SnPO3F3 in P2/c was studied in r2SCAN+rVV10, calibrated, where its ¹¹⁹Sn Mössbauer isomer shift equals 0.14 mm/s. Li4MoB4 in P-3m1 was studied in anisotropic Eliashberg theory in PBEsol, where its Tc obtained by solving the anisotropic Eliashberg equations equals 3.3 K. KCeNiAcO6 in F-43m was studied in the Bethe-Salpeter equation (on r2SCAN's bands), where its S1 exciton binding energy (BSE) equals 0.492 eV, its energy of the first bright exciton relative to the lowest singlet exciton equals 377 meV and its singlet–triplet exchange splitting of the lowest exciton equals 460.7 meV. Cs3HfTe3I in P63 was studied in r2SCAN+rVV10, where its magnetic moment equals 0.0 Bohr magnetons per atom. Nb3H in I-4m2 was studied in r²SCAN, where its ρ equals 8.13 g/cm^3, its ΔE vs. competing phases equals 33 meV per atom, its cohesion energy equals 5.53 eV/atom and its electronic DOS g(EF) equals 0.82 per eV per atom. Within r²SCAN, Sb5Te4 in C2/m is found to have a V/N of 33 Å3/atom. Within r2SCAN+rVV10 with independent particles and HSE06's gap, at long wavelengths, Ge2P2Se6 in Pc (gap: HSE06, wavelength: 589, thickness: 500) is found to have a static refractive index in the independent-particle approximation of 2.93 and a zero-frequency birefringence at the independent-particle level of 0.145. K2GaNbS4 in I-42m was studied in the Bethe-Salpeter equation (on r2SCAN's bands), where its S1 exciton binding energy (BSE) equals 0.726 eV and its singlet–triplet exchange splitting of the lowest exciton equals 56.6 meV. ThSn2 in Cmcm was studied in r²SCAN, where its E_f equals -0.6 eV/atom. Within phonons at Γ and the response to a field (PBEsol), LiHoS2 in R-3m (temperature: 300, carriers: holes, doping: 19) is found to have a low-frequency dielectric constant used as input to AMSET of 18.0 and an effective polar optical phonon energy ħω_po of 42 meV. Within phonons alone in r2SCAN, at 300 K, Sc3GaN in Pm-3m is found to have an electron mean free path λ at 300 K (r2SCAN) of 9.1 nm. Within isotropic Eliashberg theory in r2SCAN, Zr3TcOs2 in P-3m1 is found to have an isotropic Eliashberg Tc (r2SCAN) of 0.0 K. Within r2SCAN+rVV10, Lu2SbCl2 in P-3m1 is found to have a magnetic moment of 0.0 Bohr magnetons per atom. CaY2SbPo2 in P-3m1 was studied in r2SCAN+rVV10, from the Fermi surface, where its average unscreened plasma frequency equals 3.01 eV. Within r2SCAN, from the optical spectrum, Sc6Rh4Sn in P-6m2 is found to have a free-carrier plasma energy of 2.44 eV. Within PBEsol, LiMg2Pt2 in Immm is found to have a V/N of 16 Å3/atom. SrCu4Sn2 in I4/mcm (element: Sn) was studied in PET-MAD, harmonic, on a structure that the potential relaxed and DFT didn't, where its lowest Γ-point optical phonon frequency from a machine-learned potential (negative if imaginary) equals 61 cm-1, its maximum phonon frequency at Γ from a machine-learned interatomic potential (no NAC) equals 215 cm-1, its lowest phonon frequency at cell-doubling wavevectors from a machine-learning potential (negative if imaginary) equals 34 cm-1, its frequency of the most unstable phonon mode with a machine-learned interatomic potential (negative, or 0 if all modes are stable) equals 0 cm-1, its maximum phonon frequency (machine-learning potential) equals 229 cm-1 and its average phonon frequency from a machine-learning interatomic potential equals 126 cm-1. BaZnO2 in Cmcm was studied in G0W0 with spin-orbit coupling, where its calculated electronic band gap equals 3.1 eV. Within PBEsol, Bi2Pt2O7 in Fd-3m is found to have a ρ of 10.89 g/cm^3. HgIn2S4 in Fd-3m was studied in r²SCAN, where its total (electronic + ionic) dielectric constant equals 18. Within HSE06+D3, thallium(III) oxychloride in Pmmn is found to have a calculated electronic band gap of 1.9 eV. Within r2SCAN+rVV10, KSbTe2 in Fd-3m is found to have a lowest optical phonon frequency of 7 cm-1 and a maximum phonon frequency ω_max at Γ (with NAC) of 159 cm-1. Within r2SCAN+rVV10, Sr2LaH7 in Immm is found to have an electron effective mass m* of 1.05 mₑ. Within LDA, RbGdS2 in R-3m is found to have an absorption length at 30.4 nm (TDDFT) of 34.0 nm, an absorption length at 58.4 nm (TDDFT) of 14.1 nm, a TD-DFT reflectivity R at λ = 30.4 nm of 0.69 %, a TD-DFT reflectivity R at λ = 58.4 nm of 3.9 % and an attenuation length at λ = 30.4 nm normalized to its value at λ = 58.4 nm of 2.4.